Relaxed structures from a DFT study of the gas-phase abstraction Cu(P(CH3)3)(acac) + OH → Cu(P(CH2)(CH3)2)(acac) + H2O; acac: acetylacetonate

They can include metastable forms and fragments. Learned potentials proposed many of the starting structures.

The reactants' complex (8 C, 1 Cu, 17 H, 3 O and 1 P atoms, doublet), relaxed in ωB97X-D3(BJ):
30
pbc="F F F"
Cu 0.343 0.729 -0.195
C 4.307 0.057 1.244
H 4.374 0.947 1.888
H 4.8 -0.791 1.738
H 4.835 0.292 0.307
C 2.852 -0.213 0.931
O 2.235 0.733 0.359
C 2.293 -1.46 1.283
H 2.939 -2.188 1.774
C 0.96 -1.824 1.04
C 0.476 -3.193 1.464
H 0.099 -3.729 0.579
H -0.369 -3.074 2.159
H 1.262 -3.79 1.945
O 0.08 -1.093 0.478
C -2.668 2.302 -0.136
H -2.006 3.169 -0.273
H -3.656 2.495 -0.582
H -2.783 2.115 0.942
P -1.846 0.886 -0.913
C -1.907 1.265 -2.684
H -2.93 1.504 -3.015
H -1.237 2.12 -2.85
H -1.529 0.406 -3.258
C -3 -0.502 -0.692
H -4.001 -0.268 -1.085
H -3.07 -0.742 0.378
H -2.599 -1.387 -1.207
O 0.42 2.463 -0.878
H 1.323 2.771 -0.741
